Computed values

Ba6Gd2W3O18 (space group R-3m) by r2SCAN meta-GGA → sizes of spin moments (with spin-orbit coupling, Gd) 6.78 μB, net spin moment (with spin-orbit coupling) 13.95 μB per formula unit
PuTlCl$_{6}$ (space group R$\bar{3}$) by r2SCAN+U → sizes of spin moments (with spin-orbit coupling, Pu) 3.10 μB, net spin moment (with spin-orbit coupling) 2.87 μB per formula unit
Zn$_{4}$Pt$_{5}$Zr (space group P4/mmm) by r2SCAN meta-GGA → sizes of spin moments (with spin-orbit coupling, Zr) 0.30 μB, net spin moment (with spin-orbit coupling) 0.45 μB per formula unit
CoSnB$_{2}$O$_{6}$ (space group R$\bar{3}$) by r2SCAN+U → sizes of spin moments (with spin-orbit coupling, Co) 2.66 μB, net spin moment (with spin-orbit coupling) 3.00 μB per formula unit
Eu2Au6Al3 (space group R-3c) by r2SCAN meta-GGA → sizes of spin moments (with spin-orbit coupling, Eu) 6.75 μB, net spin moment (with spin-orbit coupling) 13.87 μB per formula unit
In$_{2}$FeTe$_{4}$ (space group I$\bar{4}$2m) by r2SCAN+rVV10 → sizes of spin moments (with spin-orbit coupling, Fe) 3.34 μB
ScNiTeO$_{6}$ (space group P4$_{2}$nm) by r2SCAN+U → sizes of spin moments (with spin-orbit coupling, Ni) 1.11 μB
UAsSe4 (space group P2/m) by r2SCAN+rVV10 → sizes of spin moments (with spin-orbit coupling, U) 1.23 μB
Ta$_{2}$TiRa$_{3}$O$_{9}$ (space group P$\bar{1}$) by r2SCAN+U → sizes of spin moments (with spin-orbit coupling, Ti) 1.20 μB
Sn$_{4}$Au$_{2}$Co (space group C2/m) by r2SCAN meta-GGA → sizes of spin moments (with spin-orbit coupling, Co) 0.70 μB, net spin moment (with spin-orbit coupling) 0.53 μB per formula unit
USr$_{2}$Li$_{2}$Te$_{5}$ (space group C2/m) by r2SCAN+rVV10 → sizes of spin moments (with spin-orbit coupling, U) 2.06 μB
IrPdPbO$_{6}$ (space group P$\bar{3}$1c) by r2SCAN meta-GGA → sizes of spin moments (with spin-orbit coupling, Ir) 0.79 μB, sizes of spin moments (with spin-orbit coupling, O) 0.15 μB
CrCmO$_{4}$Cl (space group C2/m) by r2SCAN meta-GGA → sizes of spin moments (with spin-orbit coupling, Cm) 6.25 μB
Pu$_{2}$RbBr$_{5}$ (space group I4/mcm) by r2SCAN+U → sizes of spin moments (with spin-orbit coupling, Pu) 5.40 μB, net spin moment (with spin-orbit coupling) 11.74 μB per formula unit
SnU$_{3}$Rb$_{3}$Se$_{8}$ (space group R$\bar{3}$m) by r2SCAN+rVV10 → sizes of spin moments (with spin-orbit coupling, U) 2.11 μB, net spin moment (with spin-orbit coupling) 6.67 μB per formula unit
PuPt2Si2 (space group P4/nmm) by r2SCAN meta-GGA → sizes of spin moments (with spin-orbit coupling, Pu) 4.69 μB
TlLa$_{3}$ (space group Pm$\bar{3}$m) by r2SCAN meta-GGA → sizes of spin moments (with spin-orbit coupling, La) 0.22 μB, net spin moment (with spin-orbit coupling) 0.99 μB per formula unit
Hf2CoCu3Al2 (space group P3m1) by r2SCAN meta-GGA → sizes of spin moments (with spin-orbit coupling, Co) 1.10 μB
InPt$_{6}$V (space group P4/mmm) by r2SCAN meta-GGA → sizes of spin moments (with spin-orbit coupling, V) 1.34 μB
LaNpCl6 (space group P-6) by r2SCAN+rVV10 → sizes of spin moments (with spin-orbit coupling, Np) 3.63 μB
Ba2ZnReO6 (space group Fm-3m) by r2SCAN meta-GGA → sizes of spin moments (with spin-orbit coupling, Re) 0.43 μB, net spin moment (with spin-orbit coupling) 0.95 μB per formula unit
LiTlMnCl6 (space group P312) by r2SCAN+U+rVV10 → sizes of spin moments (with spin-orbit coupling, Mn) 4.45 μB
PtPd$_{2}$CuO$_{6}$ (space group Cmmm) by r2SCAN meta-GGA → sizes of spin moments (with spin-orbit coupling, Cu) 0.60 μB, net spin moment (with spin-orbit coupling) 0.84 μB per formula unit
NbCrI$_{6}$ (space group Cm) by r2SCAN+U+rVV10 → sizes of spin moments (with spin-orbit coupling, Cr) 3.40 μB, sizes of spin moments (with spin-orbit coupling, Nb) 1.06 μB